tetragonal BaCuTeF(114) surface (#129) was studied in r²SCAN, where its specific surface energy equals 0.45 J m-2.
triclinic Cs3CdO2(NO3) (#2) was studied in HSE, where its calculated smallest direct gap equals 2.33 eV and its calculated band gap with SOC equals 2.33 eV.
hexagonal BaFe12O19 (barium hexaferrite) (#186) was studied in r²SCAN, where its bulk modulus K equals 164 GPa.
monoclinic Li3MnAl3O7 (#4) was studied in r2SCAN+U, where its magnetic moment per atom equals 0.00 μ_B/atom.